DFT results

Crystal & Space group & Method & Density [g/cm3] & Signed distance to the hull of all other phases (positive above) [meV per atom] & Cohesive energy [eV atom⁻¹] \\
\hline
rhombohedral BeCN2 & R3m, No. 160 & DFT (r2SCAN) & 2.26 & 120 & 5.72 \\